Calculations on the initial uptake of tricarbonyl(2,3-dimethylbutadiene)ruthenium after the inhibitor bis(dimethylamino)dimethylsilane (100 Pa; a full layer wherever it stays) on Ru(0001) (clean) vs. a-SiO2 (4.1 OH nm⁻²) (p_precursor = 10 Pa) with transition-state theory on r2SCAN+rVV10 (no better than guessing on published processes) (remark: this method missed its lab check on sticking probabilities; first steps on ideal surfaces, not a film's selectivity; one patch of a glass that a learned potential made; the slab has a lower form; this approach missed its lab check on selectivity; uptake on Ru(0001) may be too high; uptake on SiO2 may be too high) yield a log10 of the uptake rate ratio of Ru(0001) to SiO2 at 150 °C of 6.0, a log10 of the uptake rate ratio of Ru(0001) to SiO2 at 250 °C of 5.0 and a log10 of the uptake rate ratio of Ru(0001) to SiO2 at 350 °C of 4.3.